amorphous oxide of Ga and Zn in the atomic ratio 2:1, O atom (bonded to 1 Ga and 2 Zn; to 2 Ga and 2 Zn without the defect; 2.16 Å from the defect) at interstitial H (charge +1; as a hydroxyl; nearest metals Ga at 2.5 Å, Zn at 2.6 Å, Ga at 3.2 Å, Zn at 3.3 Å and Ga at 3.3 Å); HSE06 on r2SCAN geometries (remark: such values missed their lab check; a learned potential made the glass; includes a lasting rearrangement of the glass; the sign means little, as η is near 1); nuclear quadrupole coupling constant C_Q of ¹⁷O: 3.31 MHz
amorphous In-Ga oxide (In:Ga = 1:5), O atom (bonded to 1 In and 2 Ga; 2.66 Å from the defect) at interstitial H (charge -1; as H on metal; nearest metals Ga at 1.5 Å, In at 2.2 Å, Ga at 2.7 Å, Ga at 3.1 Å and Ga at 3.2 Å); HSE06 on r2SCAN geometries (remark: such values missed their lab check; a learned potential made the glass; usually not the lowest form at this charge); nuclear quadrupole coupling constant C_Q of ¹⁷O: 4.81 MHz
amorphous InGaZnO_x (In/Ga/Zn molar ratio 5/1/3), O atom (bonded to 3 In; 3.20 Å from the defect) at interstitial H (charge +1; as a hydroxyl; nearest metals In at 2.6 Å, In at 2.6 Å, In at 2.7 Å, In at 2.7 Å and In at 2.8 Å); r²SCAN (remark: such values missed their lab check; a learned potential made the glass); nuclear quadrupole coupling constant C_Q of ¹⁷O: 5.21 MHz; EFG asymmetry parameter η: 0.34
amorphous In-Zn oxide (In:Zn = 1:2), O atom (bonded to 2 In and 1 Zn; 3.33 Å from the defect) at interstitial H (charge -1; as a hydroxyl; nearest metals Zn at 2.5 Å, Zn at 2.6 Å, Zn at 2.7 Å, Zn at 2.8 Å and Zn at 2.9 Å); HSE06 on r2SCAN geometries (remark: such values missed their lab check; a learned potential made the glass; it may ionize in a larger cell; metals trap two of the electrons, and in HSE06 such forms are almost never as stable as charge +1; includes a lasting rearrangement of the glass); nuclear quadrupole coupling constant C_Q of ¹⁷O: 5.39 MHz